O_i in WN (tungsten mononitride) in Pm-3m, #221 (most stable site, O takes a site of N and pushes that atom out, O next to 4 W, host N displaced off the lattice sites) was studied in r²SCAN, where its O LVM energy (lowest of 3 modes, fixed host) equals 44 meV, its O vibrational energy ħω (middle of three modes, frozen host lattice) equals 62 meV and its highest O vibrational frequency ħω in the rigid-lattice approximation equals 67 meV.

Within r²SCAN, O trapped at a vacancy of Nb in NbB2 in P6/mmm (O next to 2 B) (remark: the real crystal is probably full of vacancies, unlike this ideal one) is found to have an O LVM energy (lowest of 3 modes, fixed host) of 63 meV, an O vibrational energy ħω (middle of three modes, frozen host lattice) of 82 meV and a highest O vibrational frequency ħω in the rigid-lattice approximation of 88 meV.